DFT results

r²SCAN gives a Ga atom (bonded to 5 O; 3.90 Å from the defect) at an O vacancy holding one H (charge -1; as H on metal; the missing O was bonded to 3 Ga; nearest metals Ga at 1.7 Å, Ga at 1.9 Å, Ga at 2.3 Å, Ga at 3.4 Å and Ga at 3.6 Å) in amorphous form of Ga<sub>2</sub>O<sub>3</sub> (remark: such values missed their lab check; a learned potential made the glass; metals trap two of the electrons, and in HSE06 such forms are almost never as stable as charge +1) a nuclear quadrupole coupling constant C_Q of ⁷¹Ga of -24.5 MHz and a quadrupolar asymmetry of 0.44.

LAK on r2SCAN geometries gives a Ga atom (bonded to 4 O at 1.83 to 1.94 Å) in a-In–Ga–Zn–O with cation ratio In:Ga:Zn = 2:2:1 (defect-free, quenched sample 7) (remark: such values missed their lab check; a learned potential made the glass) a nuclear quadrupole coupling constant C_Q of ⁷¹Ga of 20.0 MHz.

LAK on r2SCAN geometries gives a Ga atom (bonded to 5 O; 3.99 Å from the defect) at an O vacancy (charge 0; the missing O was bonded to 1 Ga and 2 Zn; nearest metals Ga at 1.5 Å, Zn at 1.6 Å, Zn at 2.0 Å, Zn at 3.5 Å and Zn at 3.6 Å) in amorphous In-Ga-Zn oxide (In:Ga:Zn = 1:1:2) (remark: such values missed their lab check; a learned potential made the glass) a nuclear quadrupole coupling constant C_Q of ⁷¹Ga of -21.3 MHz.

r²SCAN gives a Ga atom (bonded to 4 O; 2.90 Å from the defect) at interstitial H (charge +1; as a hydroxyl; nearest metals Ga at 2.4 Å, In at 2.7 Å, Ga at 2.8 Å, Zn at 2.9 Å and Ga at 2.9 Å) in underdense amorphous InGaZnO<sub>4</sub> of density 5.53 g/cm³ (remark: such values missed their lab check; a learned potential made the glass) a nuclear quadrupole coupling constant C_Q of ⁷¹Ga of 23.5 MHz and a quadrupolar asymmetry of 0.44.

r²SCAN predicts that a Ga atom (neighbours O at 1.89, 1.91, 2.00 and 2.03 Å; H at 1.73 Å; nearest metal In at 3.08 Å; 1.73 Å from the defect) at an O vacancy holding two H (charge +2; as one H on metal and a hydroxyl; the missing O was bonded to 3 In and 1 Ga; nearest metals Ga at 1.8 Å, In at 2.3 Å, In at 2.3 Å, In at 2.3 Å and In at 3.5 Å) in a-In–Ga–Zn–O with cation ratio In:Ga:Zn = 5:1:3 (remark: such values missed their lab check; a learned potential made the glass) has a nuclear quadrupole coupling constant C_Q of ⁷¹Ga of -24.6 MHz and a quadrupolar asymmetry of 0.77.

r²SCAN predicts that a Ga atom (bonded to 4 O; 3.96 Å from the defect) at an O vacancy holding one H (charge +1; as H on metal; the missing O was bonded to 1 In, 2 Ga and 1 Zn; nearest metals Ga at 2.0 Å, Ga at 2.2 Å, Zn at 2.2 Å, In at 2.6 Å and Ga at 2.9 Å) in a-In–Ga–Zn–O with cation ratio In:Ga:Zn = 2:3:1 (remark: such values missed their lab check; a learned potential made the glass; includes a lasting rearrangement of the glass) has a nuclear quadrupole coupling constant C_Q of ⁷¹Ga of 16.6 MHz and a quadrupolar asymmetry of 0.32.

r²SCAN gives a Ga atom (with a share of the trapped electrons; neighbours O at 1.86, 1.89 and 1.94 Å; nearest metal In at 2.69 Å; 1.48 Å from the defect) at an O vacancy holding one H (charge -1; as H on metal; the missing O was bonded to 1 In, 1 Ga and 2 Zn; nearest metals Ga at 1.5 Å, In at 1.9 Å, Zn at 2.2 Å, In at 3.0 Å and In at 3.6 Å) in a-In–Ga–Zn–O with cation ratio In:Ga:Zn = 2:1:2 (remark: such values missed their lab check; a learned potential made the glass; metals trap two of the electrons, and in HSE06 such forms are almost never as stable as charge +1; the sign means little, as η is near 1) a nuclear quadrupole coupling constant C_Q of ⁷¹Ga of -15.3 MHz and a quadrupolar asymmetry of 0.91.

LAK on r2SCAN geometries predicts that a Ga atom (bonded to 6 O; 3.91 Å from the defect) at interstitial H (charge -1; as H on metal; nearest metals In at 1.8 Å, Ga at 1.9 Å, Ga at 3.2 Å, In at 3.3 Å and Ga at 3.7 Å) in amorphous In-Ga oxide (In:Ga = 1:2) (remark: such values missed their lab check; a learned potential made the glass; usually not the lowest form at this charge) has a nuclear quadrupole coupling constant C_Q of ⁷¹Ga of -20.3 MHz.

LAK on r2SCAN geometries predicts that a Ga atom (bonded to 5 O at 1.86 to 2.04 Å) in amorphous InGaO_x (In/Ga = 2/1) (defect-free, quenched sample 2) (remark: such values missed their lab check; a learned potential made the glass) has a nuclear quadrupole coupling constant C_Q of ⁷¹Ga of 8.0 MHz.

LAK on r2SCAN geometries predicts that a Ga atom (bonded to 4 O; 3.68 Å from the defect) at an O vacancy holding one H (charge +1; as H on metal; the missing O was bonded to 3 In and 1 Ga; nearest metals In at 1.9 Å, In at 2.5 Å, In at 2.6 Å, Ga at 2.7 Å and Zn at 3.0 Å) in a-In–Ga–Zn–O with cation ratio In:Ga:Zn = 1:2:1 (remark: such values missed their lab check; a learned potential made the glass; includes a lasting rearrangement of the glass) has a nuclear quadrupole coupling constant C_Q of ⁷¹Ga of 17.5 MHz.

r²SCAN gives a Ga atom (bonded to 4 O; 3.08 Å from the defect) at interstitial H (charge +1; as a hydroxyl; nearest metals In at 2.6 Å, In at 2.8 Å, In at 2.8 Å, In at 3.0 Å and Ga at 3.1 Å) in amorphous In-Ga-Zn oxide (In:Ga:Zn = 2:1:1) (remark: such values missed their lab check; a learned potential made the glass) a nuclear quadrupole coupling constant C_Q of ⁷¹Ga of 20.4 MHz and a quadrupolar asymmetry of 0.74.

LAK on r2SCAN geometries predicts that a Ga atom (neighbours O at 1.85, 1.88 and 1.93 Å; H at 1.64 Å; nearest metal Ga at 3.06 Å; 1.64 Å from the defect) at an O vacancy holding one H (charge +1; as H on metal; the missing O was bonded to 2 Ga and 1 Zn; nearest metals Ga at 1.9 Å, Ga at 2.0 Å, Ga at 3.2 Å, Ga at 3.3 Å and Zn at 3.5 Å) in amorphous GaZnO_x (Ga/Zn = 5/1) (remark: such values missed their lab check; a learned potential made the glass) has a nuclear quadrupole coupling constant C_Q of ⁷¹Ga of 18.2 MHz and a quadrupolar asymmetry of 0.35.

HSE06 on r2SCAN geometries gives a Ga atom (bonded to 4 O; to 5 O without the defect; 3.68 Å from the defect) at interstitial H (charge -1; as H on metal; nearest metals Ga at 1.6 Å, Ga at 2.9 Å, Ga at 3.1 Å, In at 3.2 Å and In at 3.2 Å) in a-In–Ga–Zn–O with cation ratio In:Ga:Zn = 1:4:1 (remark: such values missed their lab check; a learned potential made the glass; usually not the lowest form at this charge; includes a lasting rearrangement of the glass; the sign means little, as η is near 1) a nuclear quadrupole coupling constant C_Q of ⁷¹Ga of -21.5 MHz.

LAK on r2SCAN geometries predicts that a Ga atom (bonded to 4 O; 3.70 Å from the defect) at an O vacancy (charge 0; the missing O was bonded to 3 In and 1 Ga; nearest metals Ga at 1.8 Å, In at 1.8 Å, In at 2.2 Å, In at 2.5 Å and Ga at 3.3 Å) in amorphous InGaO_x (In/Ga = 1/1) (remark: such values missed their lab check; a learned potential made the glass) has a nuclear quadrupole coupling constant C_Q of ⁷¹Ga of 19.3 MHz.

r²SCAN gives a Ga atom (bonded to 4 O at 1.80 to 1.88 Å) (the higher in coupling of 2 such) in a-In–Ga–Zn–O with cation ratio In:Ga:Zn = 1:3:2 (defect-free, quenched sample 5) (remark: such values missed their lab check; a learned potential made the glass) a nuclear quadrupole coupling constant C_Q of ⁷¹Ga of 17.3 MHz and a quadrupolar asymmetry of 0.35.

r²SCAN gives a Ga atom (bonded to 5 O at 1.81 to 2.22 Å) in amorphous InGaO_x (In/Ga = 1/5) (defect-free, quenched sample 2) (remark: such values missed their lab check; a learned potential made the glass) a nuclear quadrupole coupling constant C_Q of ⁷¹Ga of 25.6 MHz and a quadrupolar asymmetry of 0.52.

HSE06 on r2SCAN geometries gives a Ga atom (with a share of the trapped electrons; neighbours O at 1.84, 1.93 and 1.99 Å; nearest metal Ga at 2.61 Å; 1.45 Å from the defect) at an O vacancy (charge 0; the missing O was bonded to 3 Ga; nearest metals Ga at 1.4 Å, Ga at 1.6 Å, Ga at 2.3 Å, Ga at 3.4 Å and Zn at 3.4 Å) in amorphous GaZnO_x (Ga/Zn = 2/1) (remark: such values missed their lab check; a learned potential made the glass) a nuclear quadrupole coupling constant C_Q of ⁷¹Ga of -26.9 MHz and a quadrupolar asymmetry of 0.72.